Calculated properties

Compound & Space group & Theory & Result \\
\hline
K2MgH4 & I4/mmm & hybrid DFT (HSE06) & calculated lowest direct bandgap 4.96 eV \\
Br3 Cl1 Ga2 & Cm & hybrid DFT (HSE06) & calculated lowest direct bandgap 3.75 eV \\
Br1 H1 I1 Sc1 & Cmc21 & HSE06+D3 & calculated lowest direct bandgap 3.39 eV; volumetric mass density 5.13 g/cm3; decomposition energy ΔEd (compound minus competing phases) 5 meV atom⁻¹ \\
B2 K2 O6 Zr1 & R-3m & hybrid DFT (HSE06) & calculated lowest direct bandgap 5.34 eV; volumetric mass density 3.32 g/cm3; decomposition energy ΔEd (compound minus competing phases) -23 meV atom⁻¹ \\
Ac2 Mg1 O10 Si3 & P-1 & hybrid DFT (HSE06) & calculated lowest direct bandgap 6.40 eV \\
GaGeTe (gallium germanium telluride) & R-3m & hybrid DFT (HSE06) & calculated lowest direct bandgap 0.87 eV \\
Al1 I1 Mg1 Te2 & P3m1 & hybrid DFT (HSE06) & calculated lowest direct bandgap 2.00 eV \\
As1 I1 Te1 & P3m1 & hybrid DFT (HSE06) & calculated lowest direct bandgap 1.46 eV \\
Li4(BH4)Cl3 & P63cm & hybrid DFT (HSE06) & calculated lowest direct bandgap 7.54 eV \\
KBa2NH2 & R-3m & DFT (r2SCAN) & calculated lowest direct bandgap 2.03 eV \\
ellisite (Tl3AsS3) & - & hybrid DFT (HSE06) & calculated lowest direct bandgap 1.75 eV \\
As4 Ba3 Sb2 Th3 & P-3m1 & hybrid DFT (HSE06) & calculated lowest direct bandgap 0.63 eV \\
Ge1 O1 Rb2 S2 & C2/m & hybrid DFT (HSE06) & calculated lowest direct bandgap 4.14 eV \\
Ag3 Rb1 Te2 & C2/m & hybrid DFT (HSE06) & calculated lowest direct bandgap 1.01 eV \\
Br1 F3 Sn1 & P4/nmm & hybrid DFT (HSE06) & calculated lowest direct bandgap 2.74 eV \\
TlIO3 & R3m & hybrid DFT (HSE06) & calculated lowest direct bandgap 3.80 eV \\
K2HfF6 (potassium hafnium fluoride) & P-3 & hybrid DFT (HSE06) & calculated lowest direct bandgap 9.60 eV \\
LaOCl (lanthanum oxide chloride) & R-3m & hybrid DFT (HSE06) & calculated lowest direct bandgap 5.50 eV \\
Co1 Sb1 Te1 & P213 & hybrid DFT (HSE06) & calculated lowest direct bandgap 0.91 eV \\
anti-Ruddlesden-Popper Sr4Sb2O & - & hybrid DFT (HSE06) & calculated lowest direct bandgap 1.69 eV \\
Zn(OH)Br & P21 & r²SCAN+rVV10 & calculated lowest direct bandgap 3.66 eV \\
Ge1 Pt1 S1 & P213 & hybrid DFT (HSE06) & calculated lowest direct bandgap 1.94 eV; volumetric mass density 9.83 g/cm3; decomposition energy ΔEd (compound minus competing phases) 19 meV atom⁻¹ \\
Sr2CoO3 & C2/m & hybrid DFT (HSE06) & calculated lowest direct bandgap 2.85 eV \\
monazite-type bismuth orthophosphate & P21/c & DFT (PBEsol) & calculated lowest direct bandgap 3.92 eV \\
KAgI2 & C2/c & hybrid DFT (HSE06) & calculated lowest direct bandgap 3.47 eV; calculated band gap in the presence of spin-orbit coupling 3.24 eV \\
Ga1 Ge2 Te1 & R3m & hybrid DFT (HSE06) & calculated lowest direct bandgap 0.85 eV \\
Ge2 In1 Li1 Se4 & C2/m & hybrid DFT (HSE06) & calculated lowest direct bandgap 1.09 eV \\
Al3 N1 O3 & R-3m & hybrid DFT (HSE06) & calculated lowest direct bandgap 5.86 eV \\
KMgRhF6 & Pnma & hybrid DFT (HSE06) & calculated lowest direct bandgap 3.66 eV \\
Ag1 Br4 K1 Na2 & I-4m2 & hybrid DFT (HSE06) & calculated lowest direct bandgap 4.45 eV \\
Be1 Cl3 Li3 Te1 & R3m & hybrid DFT (HSE06) & calculated lowest direct bandgap 4.89 eV \\
As2 Cs1 Nb1 O8 & C2/m & hybrid DFT (HSE06) & calculated lowest direct bandgap 4.14 eV \\